First-principles data

formula & space group & system & method & result \\
\hline
Ra₂LaIrO₆ & Fm3̄m, No. 225 & Mössbauer signal from 193Ir nuclei & r2SCAN & isomeric shift of iridium referred to Ir metal -0.02 mm/s; quadrupole splitting (QS) at the Ir site 0.00 mm/s \\
MnFeIr4Ga2 & P4/mmm & 193Ir Mössbauer spectrum & r2SCAN & isomeric shift of iridium referred to Ir metal -0.87 mm/s \\
MgIrIn₂ & Cmcm, No. 63 & Mössbauer signal from 193Ir nuclei & r2SCAN & isomeric shift of iridium referred to Ir metal -0.04 mm/s \\
Ni₅Ir₂GaSi₂ & P4/mbm, No. 127 & Mössbauer signal from 193Ir nuclei & r2SCAN & isomeric shift of iridium referred to Ir metal -0.73 mm/s \\
NdIrIn2 & Cmcm & 193Ir Mössbauer spectrum & r2SCAN & isomeric shift of iridium referred to Ir metal 0.24 mm/s \\
Ti₈V₂Ir & C2/m, No. 12 & Mössbauer signal from 193Ir nuclei & r2SCAN & isomeric shift of iridium referred to Ir metal 2.01 mm/s \\
Lu₂RhIr & Fm3̄m, No. 225 & Mössbauer signal from 193Ir nuclei & r2SCAN & isomeric shift of iridium referred to Ir metal 1.50 mm/s; quadrupole splitting (QS) at the Ir site 0.00 mm/s \\
Tb₄IrIn & F4̄3m, No. 216 & Mössbauer signal from 193Ir nuclei & r2SCAN & isomeric shift of iridium referred to Ir metal 2.63 mm/s \\
Ti₂Fe₂Ir₂GaAl & P4̄m2, No. 115 & Mössbauer signal from 193Ir nuclei & r2SCAN & isomeric shift of iridium referred to Ir metal 0.79 mm/s \\
IrPdAl₂ & P4/mmm, No. 123 & Mössbauer signal from 193Ir nuclei & r2SCAN & isomeric shift of iridium referred to Ir metal -0.16 mm/s \\
Y₂Ir₃Cu & R3̄m, No. 166 & Mössbauer signal from 193Ir nuclei & r2SCAN & isomeric shift of iridium referred to Ir metal 0.99 mm/s \\
TaCoIr₂ & P4/mmm, No. 123 & Mössbauer signal from 193Ir nuclei & r2SCAN & isomeric shift of iridium referred to Ir metal 0.90 mm/s \\